crystal & case & functional & remark & result \\
\hline
the reaction WCl5* + Si* → WCl4* + SiCl* on Si-terminated tetragonal WSi2(112) precovered with 14.5 Si per nm² & 1.24 nm² cell & r²SCAN+rVV10//rev-vdW-DF2 & the same calculation in rev-vdW-DF2 missed its lab check on clean surfaces' barriers; the surface itself rearranges; an adsorbed state may be short-lived; the layer rearranges into a lower form than its reference; the barrier may be too high, as the path starts above the reactants' lowest state; the search may have missed a lower arrangement of the layer; the path may rise further; only an estimate, as no saddle converged; further bonds break past the saddle & activation barrier for the back reaction starting from separately adsorbed products 2.70 eV \\
step Si$_2$H$_6$* → SiH$_3$SiH$_2$* + H* on hfac-precovered Ir(211) (1.6 hfac/nm²) & 1.82 nm² cell, hfac: hexafluoroacetylacetonate & RPBE//rev-vdW-DF2 & a bond is so stretched that an adsorbate may be little more than its pieces & activation barrier for the back reaction starting from separately adsorbed products 3.22 eV \\
H$_2$O(ads) → OH(ads) + H(ads) on Ru(10$\bar{1}$5) at a C$_2$H$_5$ precoverage of 5.9 nm⁻² & in-plane cell area 1.35 nm² & r²SCAN+rVV10//rev-vdW-DF2 & the same calculation in rev-vdW-DF2 missed its lab check on clean surfaces' barriers; the layer rearranges into a lower form than its reference; the layer has a lower arrangement that the search missed; the search may have missed a lower arrangement of the layer & activation barrier for the back reaction starting from separately adsorbed products 1.34 eV \\
SiH$_2$Cl$_2$* → SiHCl$_2$* + H* on CsCl-type RuSi(110), Ru/Si termination, 2.1 C(CH2)3 per nm² precoverage & 0.97 nm² cell, tmm: trimethylenemethane & RPBE//rev-vdW-DF2 & the surface itself rearranges; the layer rearranges into a higher form than its reference, and a lower one may exist & activation barrier for the back reaction starting from separately adsorbed products 0.88 eV; E$_a$,app (from the gas-phase reactant) 0.23 eV; change in apparent activation energy relative to the clean surface, both measured from the gas phase 0.69 eV \\
reaction SiHCl$_3$* → SiHCl$_2$* + Cl* on Si-terminated NiSi$_2$(111) precovered with 1.7 PF$_3$ per nm² & in-plane cell area 1.15 nm² & RPBE//rev-vdW-DF2 & an adsorbed state may be short-lived; DFT didn't follow the whole path & activation barrier for the back reaction starting from separately adsorbed products 1.72 eV \\
surface reaction Mo((CH$_3$)$_3$CN)2(N(CH$_3$)$_2$)2* -> Mo((CH$_3$)$_3$CN)2(CH$_3$NCH$_2$)(N(CH$_3$)$_2$)* + H* on CN/Mo(110) at 4.6 CN per nm² & in-plane cell area 1.75 nm² & RPBE//rev-vdW-DF2 & the layer rearranges into a higher form than its reference, and a lower one may exist; the surface itself rearranges & activation barrier for the back reaction starting from separately adsorbed products 1.42 eV \\
HI* to H* + I* step over Si-terminated tetragonal MoSi$_2$(112) pre-covered by I at 6.5 per nm² & in-plane cell area 1.24 nm² & RPBE//rev-vdW-DF2 & the surface itself rearranges; the layer rearranges into a lower form than its reference; the layer rearranges into a higher form than its reference, and a lower one may exist; the layer has a lower arrangement that the search missed & activation barrier for the back reaction starting from separately adsorbed products 0.75 eV \\
surface reaction MoOCl(a) → MoO(a) + Cl(a) on the Si termination of Mo$_3$Si(110) in the presence of 14.8 preadsorbed Si atoms per nm² & in-plane cell area 1.35 nm² & RPBE//rev-vdW-DF2 & the surface itself rearranges; an adsorbed state may be short-lived; the layer rearranges into a higher form than its reference, and a lower one may exist; the layer has a lower arrangement that the search missed & activation barrier for the back reaction starting from separately adsorbed products 0.31 eV \\